- B1 Nb2 Sb1 (P6<sub>3</sub>/mmc): r2SCAN unscreened plasma energy of the conduction electrons 3.51 eV, minimum Drude plasma frequency over polarization directions 2.76 eV, lowest plasmon energy 19.59 eV, solar absorptance of an opaque sample 45 %, visible light transmittance of a 10 nm film 26 %, hyperbolic bandwidth 0.00 eV
- RbBiF6 (R-3): r2SCAN ΔH<sub>f</sub> -2.4 eV per atom